{"compound": "orthorhombic Rh5GeSi2", "space_group": "Pbam", "method": "r2SCAN", "unscreened plasma energy of free electrons [eV]": 2.72, "least unscreened plasma energy over polarisations [eV]": 2.21, "lowest plasmon [eV]": 20.89, "sunlight absorbed by an opaque piece [%]": 44, "daylight through a 10 nm film [%]": 20, "width of hyperbolic range [eV]": 0.00}
{"compound": "monoclinic Tl2HgUBr8", "space_group": "P2/m", "method": "r²SCAN+U", "hole mass (along b) [m_e]": 1.7, "hole mass (at 8° from the normal to the ab plane) [m_e]": 2.1, "hole mass (at 8° from a) [m_e]": 3.9}
{"compound": "rhombohedral PuZn3As3", "space_group": "R-3", "method": "r2SCAN", "hole mass (in the ab plane) [m_e]": 0.20, "hole mass (along c) [m_e]": 0.46}
{"compound": "CaNi4Al8", "space_group": "I4/mmm", "method": "r2SCAN", "shear modulus [GPa]": 89.7, "Young's modulus [GPa]": 217, "Poisson ratio": 0.21, "density [g/cm³]": 4.41, "hydrostatic bulk modulus [GPa]": 126, "universal anisotropy index": 0.15}
{"compound": "rhombohedral Ba6PtAgAu2", "space_group": "R3", "method": "r2SCAN", "formation energy [eV per atom]": -0.57}
{"compound": "monoclinic TlAlBr4", "space_group": "P2/c", "method": "r²SCAN+rVV10", "density [g/cm³]": 4.60}
{"compound": "BaNi5Si3", "space_group": "Cmcm", "method": "r2SCAN", "reflectance (450 nm) [%]": 51, "reflectance (550 nm) [%]": 54, "reflectance (633 nm) [%]": 58, "reflectance (650 nm) [%]": 58}
{"compound": "tetragonal Mg4WRh5", "space_group": "P4/mmm", "method": "r2SCAN", "unscreened plasma energy of free electrons [eV]": 5.13, "least unscreened plasma energy over polarisations [eV]": 3.65, "lowest plasmon [eV]": 14.36, "plasmonic quality −ε1/ε2 at 633 nm": 0.37, "sunlight absorbed by an opaque piece [%]": 36, "daylight through a 10 nm film [%]": 28}